DFT results

Q: What does r2SCAN give for one added water molecule (whole or as two hydroxyls) in amorphous In-Ga oxide (In:Ga = 2:1) (at a site beside a void where it rests at charge 0 as two hydroxyls, with O bonded to Ga at 1.88 Å, Ga at 1.98 Å, and O bonded to In at 2.14 Å, In at 2.20 Å, Fermi level at the conduction band minimum, against water vapour) (remark: a learned potential made the glass; not checked against measurements, and a related check on crystals missed; without dispersion; one site in one model)?
A: The formation energy in charge state 0 is -1.60 eV.

Q: What does rev-vdW-DF2 give for Cu(cyclo[CH2CH2CHCHCH2CHCHCH]) adsorbed on Al-terminated θ-CuAl2(001) (remark: this method missed its lab check)?
A: The formation energy referenced to solid Cu and gas-phase CH4 and H2 is 7.39 eV.

Task: estimate the optB88-vdW//rev-vdW-DF2 result for Mo((CH3)3CN)2(NH3) adsorbed on Mo/N-terminated β-Mo2N(001) (remark: the same calculation in rev-vdW-DF2 missed its lab check; the program warned about an electronic state).
Answer: E_form using solid Mo and CH4, NH3 and H2 gases as references 2.35 eV

Q: What does HISS give for an interstitial N2 in amorphous InGaZnO_x (In:Ga:Zn = 4:1:1) (mean over positions adjacent to cavities, electron chemical potential at the CBM, measured from N2 gas) (remark: a learned potential made the glass; not checked against measurements; without dispersion)?
A: The formation energy in charge state 0 is 1.14 eV.

Task: estimate the optB88-vdW//rev-vdW-DF2 result for CH3CH/W(110) (remark: the same calculation in rev-vdW-DF2 missed its lab check).
Answer: ΔE_form (ref. CH4(g) and H2(g)) 0.75 eV

Q: What does rev-vdW-DF2 give for ring fragment cyclo[C(CH2CH3)CH2CH2CHCH] adsorbed on the Si-terminated CoSi2(111) facet (remark: this method missed its lab check)?
A: The ΔE_form (ref. CH4(g) and H2(g)) is 5.43 eV.

Q: What does optB88-vdW//rev-vdW-DF2 give for CH2C(O)CHCO/Ru(0001) (remark: the same calculation in rev-vdW-DF2 missed its lab check)?
A: The E_form (ref. CH4(g), H2O(g), H2(g)) is 3.55 eV.

Q: What does HSE06 give for Al-site Ga near the a-Al2O3/a-InGaZnO4 interface (0.5 Å into the amorphous Al2O3 from interface 1, at a site bonded to 4 O, Fermi level at the VBM of amorphous InGaZnO4, against α-Ga and fcc Al) (remark: one site in one model; a hybrid's energy for a metal is a doubtful reference; not checked against measurements)?
A: The defect formation energy in charge state 0 is 3.08 eV.

Q: What does HISS give for an interstitial N2 molecule in amorphous In-Ga oxide (In:Ga = 3:1) (at a site beside a void where it rests at charge 0 as an N2 molecule, with N bonded to no metal, and N bonded to no metal, Fermi level at the conduction band minimum, against N2 gas) (remark: a learned potential made the glass; not checked against measurements; without dispersion; one site in one model)?
A: The formation energy in charge state 0 is 1.50 eV.

Q: What does RPBE//rev-vdW-DF2 give for Ni(dmap) adsorbed on Al/Ni-terminated NiAl(110) (dmap: 1-dimethylamino-2-propoxide) (remark: the same calculation in rev-vdW-DF2 missed its lab check)?
A: The formation energy referenced to solid Ni and gas-phase CH4, H2O, NH3 and H2 is 5.66 eV.

Q: What does rev-vdW-DF2 give for N/Ti-terminated TiN(100) with adsorbed OH (remark: this method missed its lab check)?
A: The ΔE_form (ref. H2O(g) and H2(g)) is -0.93 eV.

Q: What does HSE06 give for amorphous indium gallium zinc oxide (In:Ga:Zn = 1:3:2 in atomic ratio) with interstitial chlorine (site average, E_F at the conduction-band edge, referenced to ½Cl2) (remark: a learned potential made the glass; not checked against measurements)?
A: The formation energy in charge state -1 is -0.91 eV.

Q: What does rev-vdW-DF2 give for Si2 on MnP-type RhSi(011), Si-terminated, in the b < a < c axis setting (remark: this method missed its lab check)?
A: The ΔE_form (ref. SiH4(g) and H2(g)) is -0.69 eV.

Q: What does rev-vdW-DF2 give for C2 adsorbed on O-precovered Rh(111) with 7.9 O atoms per nm² (cell cross-section 1.01 nm^2) (remark: this method missed its lab check on clean surfaces; the layer rearranges into a higher form than its reference, and a lower one may exist; the search may have missed a lower arrangement of the layer)?
A: The ΔE_form (ref. CH4(g) and H2(g)) is 5.37 eV and the adsorption energy difference from the bare surface (positive if weaker) is 1.85 eV.

Q: What does r2SCAN+rVV10//rev-vdW-DF2 give for NH2 adsorbed on Mo(110) with a precoverage of 1.1 C6H6 nm⁻² (cell cross-section 1.75 nm^2) (remark: the same calculation in rev-vdW-DF2 missed its lab check on clean surfaces)?
A: The ΔE_form (ref. NH3(g) and H2(g)) is -1.23 eV.

Task: estimate the HSE06 result for amorphous indium gallium zinc oxide (In:Ga:Zn = 2:1:1 in atomic ratio) with interstitial hydrogen (averaged over 3 sites with the hydroxyl O coordinated by 1 In and 2 Zn, E_F at the CBM, referenced to ½H2) (remark: a learned potential made the glass; not checked against measurements).
Answer: formation energy in charge state +1 -0.89 eV